TiVSi4(010) surface (No. 38) (5.2 Å film) was studied in DFT (PBE), where its DOS within ~0.2 eV of E_F equals 0.769 states/eV per atom.

Within r2SCAN+rVV10, W2Mo (C2/m) is found to have a DOS within ~0.2 eV of E_F of 0.450 states/eV per atom.

The (001) surface of In2Ga (I4/mmm) (18.9 Å film) was studied in r2SCAN+D3(BJ), where its DOS within ~0.2 eV of E_F equals 0.381 states/eV per atom.

Within DFT (PBE), the (110) surface of HfZrN2 (P4/mmm) (9.1 Å film) is found to have a DOS within ~0.2 eV of E_F of 0.423 states/eV per atom.

IrPtGeSi(100) surface (No. 31) (3.6 Å film) was studied in optB88-vdW, where its DOS within ~0.2 eV of E_F equals 0.474 states/eV per atom.

Within r2SCAN+rVV10, PdNiGaAs(100) surface (No. 31) (3.5 Å film) is found to have a DOS within ~0.2 eV of E_F of 0.422 states/eV per atom.

Within r2SCAN meta-GGA, Ta2NbC3(100) surface (No. 12) (13.3 Å film) is found to have a DOS within ~0.2 eV of E_F of 0.249 states/eV per atom.

MnP-type PtGe(100) surface (No. 62) (11.4 Å film) was studied in DFT-LDA (remark: doubtful), where its DOS within ~0.2 eV of E_F equals 0.308 states/eV per atom.

monoclinic TcO2(010) surface (7.1 Å film) was studied in DFT (PBEsol), where its DOS within ~0.2 eV of E_F equals 0.591 states/eV per atom.

NaLiGa8 (No. 12) was studied in AM05, where its DOS within ~0.2 eV of E_F equals 0.202 states/eV per atom.

ZrSnS2Se2 (Pm) was studied in r2SCAN meta-GGA, where its DOS within ~0.2 eV of E_F equals 0.094 states/eV per atom.

CaPd2Ge2(100) surface (No. 139) (6.4 Å film) was studied in DFT (PBEsol), where its DOS within ~0.2 eV of E_F equals 0.547 states/eV per atom.